formula & case & theory & remark & free-surface segregation energy from a substitutional site in bulk Ru (negative if bound) (solute at its most stable site on either fracture surface) [eV] \\
\hline
Ru Σ7 (0001) twist GB (hcp) with Sn & one solute atom per 1.33 nm² & r²SCAN & not checked against measurements & -2.57 \\